PBEsol+SOC gives Co<sub>Cu</sub> in stannite CZTSe (1 in 8) (remark: doubtful: the moment doesn't fit the electron count, so bands are partly filled on this k-mesh) a M<sub>tot</sub> per cell of 2.369 μ_B, a largest single-site spin moment (m<sub>max</sub>) of 1.925 μ_B and a highest atom-resolved orbital moment m<sub>L</sub> in absolute value of 0.216 μ_B.